Simulation summary

interstitial O in a stack of amorphous SiO2 between Pt(111) electrodes, 2.0 Å from the electrode's outer plane at interface 1, 9.9×10¹³ per cm²
functional: r2SCAN meta-GGA
remark: one site in one model
number of electrons the electrode gains from the defect, from Bader analysis: -0.91
length of the shortest bond formed by the O atom, with Si: 1.64 angstrom
oxygen Bader charge: -1.27 e

amorphous indium gallium zinc oxide with an atomic ratio of In:Ga:Zn = 1:2:1, Ga atom (with a share of the trapped electrons; neighbours O at 1.84, 1.86 and 1.99 Å; nearest metal Ga at 2.47 Å; 1.64 Å from the defect) at an O vacancy (charge 0; the missing O was bonded to 3 Ga; nearest metals Ga at 1.6 Å, Ga at 1.6 Å, Ga at 2.4 Å, Ga at 3.2 Å and Zn at 3.4 Å)
functional: HSE06 on r2SCAN geometries
remark: such values missed their lab check; a learned potential made the glass
⁷¹Ga quadrupolar coupling constant C_Q: 24.3 MHz
asymmetry ηQ of the quadrupole coupling tensor: 0.50

hydroxylated α-Al2O3(0001) with a bridging OH density of 15.3 nm⁻², band of the O-H stretch of hydrogen-bonded OH bonded to two Al and Hf (2 modes per cell) at the reacting site before the step O-H* + O-HfCl3* → (O)2HfCl2* + HCl (earlier: HfCl4 binds at O-H and loses Cl as HCl), cell area 1.4 nm²
functional: rev-vdW-DF2
remark: not checked against measurements
infrared band strength per cell for out-of-plane polarisation: 10 km/mol

LaAg2In in Fm-3m, r2SCAN structure
functional: r2SCAN meta-GGA
remark: the lattice has imaginary phonons at 295 K in one or more functionals
average carrier speed at the Fermi level: 6.89 ×10⁵ m/s

amorphous In-Ga-Zn oxide (In:Ga:Zn = 1:1:2), Zn atom (bonded to 4 O; 3.59 Å from the defect) at an O vacancy holding two H (charge +2; as one H on metal and a hydroxyl; the missing O was bonded to 2 In and 2 Zn; nearest metals In at 2.0 Å, Zn at 2.5 Å, In at 2.8 Å, Zn at 3.1 Å and Zn at 3.5 Å)
functional: r2SCAN meta-GGA
remark: not checked against measurements; a learned potential made the glass; without the cell's charged background, about 0.2 eV higher per unit of positive charge; with the core hole its sign may differ
Zn 1s BE shift (initial state only) vs. mean Zn BE of the defect-free film: -0.10 eV
initial-state chemical shift of the Zn 1s XPS binding energy from the same atom's defect-free value: 0.00 eV

CoCp2 adsorbed on Si0.5Ge0.5(100)-(2×1), with one Cl on each dimer atom, adsorbed without dissociation, 0.82/nm²
functional: RPBE-D3//r2SCAN+rVV10
remark: not checked against measurements; the gap nearly closes, so it's sensitive to the cell and method; one random arrangement of the alloy
E_ads (negative for stable adsorption): -0.93 eV

the gas-phase dissociative electron attachment e⁻ + RuO(OH) → RuO⁻ + OH
functional: r2SCAN-D4//ωB97X-D3(BJ)
remark: not checked against measurements; a ground state's spin is unsure
thermodynamic threshold (T = 0 K): 2.28 eV

reaction Ru(cymene)(tmm)* → Ru(CH2C(CH)CH2)(cymene)* + H* on Ru(0001), cymene: p-cymene, tmm: trimethylenemethane
functional: harmonic transition-state theory on r2SCAN+rVV10//rev-vdW-DF2
remark: the same calculation in rev-vdW-DF2 missed its lab check on barriers; the path may rise further; only an estimate, as no saddle converged
decadic logarithm of the forward rate coefficient in s⁻¹ at 200 °C: 6.0
decadic logarithm of the forward rate coefficient in s⁻¹ at 300 °C: 7.1
decadic logarithm of the forward rate coefficient in s⁻¹ at 400 °C: 7.8
log₁₀(k_−1/s⁻¹), reverse step, per site with θ = 1 for each reacting adsorbate, T = 300 °C: -19.7
base-10 logarithm of the reactive sticking coefficient at 300 °C: 0.0

RuI3* on Al-terminated RuAl(100)
functional: optB88-vdW//rev-vdW-DF2
remark: the same calculation in rev-vdW-DF2 missed its lab check on binding energies; some starts fell apart, so it may be short-lived
harmonic free energy of adsorption at 10 Pa and 200 °C: -4.28 eV
harmonic free energy of adsorption at 10 Pa and 300 °C: -3.98 eV
harmonic free energy of adsorption at 10 Pa and 400 °C: -3.69 eV

gas-phase dissociative ionization e⁻ + C5Me5 → C9H12⁺ (SMILES CC1=C(C)C(C)=C(C)[C]1) + CH3 + 2 e⁻, parent molecule: pentamethylcyclopentadienyl radical
functional: ωB97M-V//ωB97X-D3(BJ)
remark: not checked against measurements; a ground state's spin is unsure
thermodynamic threshold (T = 0 K): 11.72 eV

Al-doped, O-deficient anatase TiO2 (2 Al_Ti + 1 V_O in 8 f.u.), lowest arrangement found, (001) film at -2% biaxial strain, space group P1, the ideal anatase cell's axes a ≤ b
functional: r2SCAN+rVV10
remark: not checked against measurements; the anatase cell is partly reconstructed; functionals give different forms of the anatase cell
lattice parameter along the a axis: 3.336 angstrom
lattice parameter b: 3.550 angstrom
c-axis length: 10.421 angstrom
volume per f.u.: 29.47 Å³
max(abs(α − 90°), abs(β − 90°), abs(γ − 90°)): 16.1 °

bare Al(111) following chlorine adsorption, 3.6 × 10¹⁴ cm⁻² Cl added, 0.83 nm² surface cell
functional: r2SCAN+rVV10
remark: a rebuilt layer, which a real surface needn't reach; from a provisional projection
mean ICOHP per Cl–Al bond, added Cl with 2 Al neighbours: -3.98 eV
ICOBI-derived mean bond order of Cl–Al bonds formed by added Cl having 2 Al in the first coordination shell: 0.49

SiH2I adsorbed on Si-terminated MnP-type RhSi(011) (axes b < a < c)
functional: RPBE//rev-vdW-DF2
remark: the same calculation in rev-vdW-DF2 missed its lab check
formation energy (gas-phase references: SiH4, HI, H2): -1.46 eV

Mo in Im-3m, Os on Mo's site at the 1/2⟨111⟩ edge dislocation, Burgers vector 1/2⟨111⟩, line along ⟨112⟩, glide plane (110), one defect per 7.7 Å of line
functional: DFT (PBEsol)
remark: the same calculation in r2SCAN missed its lab check in other metals
binding energy to the dislocation (positive = attractive): 0.74 eV

pristine GaN(10-10), etch step *Ga + *NH2 + HCl(g) → *Ga-Cl + NH3(g) (HCl turning NH2 into NH3; once the site has reacted with 2 HCl), 0.99 nm² surface cell
functional: r2SCAN+rVV10
remark: not checked against measurements
ΔE (separated reactants → separated products): 0.15 eV

Ta(NH2)(HF)F3* → Ta(NH2)F3* + HF* on the N-terminated ε-TaN(10-11) surface
functional: harmonic transition-state theory on optB88-vdW//rev-vdW-DF2
remark: the same calculation in rev-vdW-DF2 missed its lab check on barriers; freeing the products takes more than this barrier; a reactant or product has no intact minimum
decadic logarithm of the forward rate coefficient in s⁻¹ at 200 °C: 11.6
decadic logarithm of the forward rate coefficient in s⁻¹ at 300 °C: 11.8
decadic logarithm of the forward rate coefficient in s⁻¹ at 400 °C: 12.0

NH2–graphene adsorption complex (freestanding sheet), adsorbed without dissociation, 0.77/nm²
functional: RPBE-D3//r2SCAN+rVV10
remark: not checked against measurements
E_ads (negative for stable adsorption): -0.17 eV

Sb adsorbed on free-standing monolayer 1T-SnSe2
functional: dielectric-dependent range-separated hybrid r2SCAN
remark: a shallow level, mostly set by the cell's size; depends on the cell's size; such values missed their lab check
(1+/0) thermodynamic transition level above the valence band edge: 1.60 eV
(1+/0) thermodynamic transition level below the conduction band edge: 0.76 eV
(+1/0) charge transition level relative to the vacuum level: -5.45 eV

amorphous In-Zn oxide (In:Zn = 2:1), O atom (neighbours Zn at 1.93 Å (which has 4 O), Zn at 2.00 Å (4 O), Zn at 2.02 Å (4 O), In at 2.33 Å (6 O); 3.11 Å from the defect) at an O vacancy (charge +1; the missing O was bonded to 2 In and 2 Zn; nearest metals In at 1.8 Å, Zn at 2.3 Å, Zn at 2.6 Å, In at 2.6 Å and Zn at 3.3 Å)
functional: r2SCAN meta-GGA
remark: not checked against measurements; a learned potential made the glass; it may ionize in a larger cell; this form is never the stable one in HSE06
¹⁷O a_iso: -52.7 MHz
¹⁷O hyperfine tensor eigenvalue closest to zero: -35.6 MHz
intermediate-magnitude principal value of the ¹⁷O hyperfine tensor: -35.9 MHz
¹⁷O hyperfine principal value (largest in magnitude): -86.5 MHz

CH3 adlayer on the Si-terminated MoSi2(112) surface (tetragonal phase), surface cell area 1.24 nm²
functional: optB88-vdW//rev-vdW-DF2
remark: not checked against measurements; the surface itself rearranges; may be far too high, as forms that rebuild the surface were set aside
E_ads per adsorbate at 11.3 nm⁻² (average, negative = bound): -1.83 eV
E_ads per adsorbate at 12.1 nm⁻² (average, negative = bound): -1.63 eV

reaction Co(iPr-amd)2* → Co(iPr-amd)* + iPr-amd* on Co(0001), iPr-amd: N,N'-diisopropylacetamidinate
functional: harmonic transition-state theory on RPBE//rev-vdW-DF2
remark: may be bound too weakly, as this method favours another spin; DFT didn't follow the whole path
log₁₀(k_−1/s⁻¹), reverse step, per site with θ = 1 for each reacting adsorbate, T = 300 °C: -3.3
base-10 logarithm of the reactive sticking coefficient at 300 °C: -29.1

insertion reaction MoO2Br2 + SiH2 → MoO2(SiH2Br)Br in the gas phase
functional: transition-state theory with Eckart tunneling on PBE0-D3(BJ)//ωB97X-D3(BJ)
remark: the same calculation in ωB97M-V missed its lab check on rates; in ωB97M-V at 300 °C it's limited by collisions, so only an upper bound; overstated, as the saddle lies below the reactants; may be far slower at low pressure
log10(k∞/cm³ molecule⁻¹ s⁻¹) at 100 °C: -9.4
log10(k∞/cm³ molecule⁻¹ s⁻¹) at 200 °C: -9.3
log10(k∞/cm³ molecule⁻¹ s⁻¹) at 300 °C: -9.3
log10(k∞/cm³ molecule⁻¹ s⁻¹) at 400 °C: -9.2

gaseous MoCp2H2, name: bis(cyclopentadienyl)dihydridomolybdenum
functional: PBE0-D3(BJ)//ωB97X-D3(BJ)
remark: not checked against measurements; the ion is at best metastable
electron affinity (adiabatic): -0.57 eV
anion vertical electron detachment energy (VEDE): 0.68 eV

polar orthorhombic Hf0.5Zr0.5O2 (space group 29) with cation-site Sr at 3.12% and compensating O vacancies on 1.56% of the O sublattice, biaxially strained (+1%) (001) film, one Zr16Hf15SrO63 special quasi-random supercell, monodomain state, direction 1 the long axis and direction 3 the polar axis, with P measured from fluorite
functional: DFT (PBEsol)
remark: not checked against measurements
stiffness coefficient C44: 80 GPa
stiffness coefficient C55: 73 GPa
stiffness coefficient C66: 104 GPa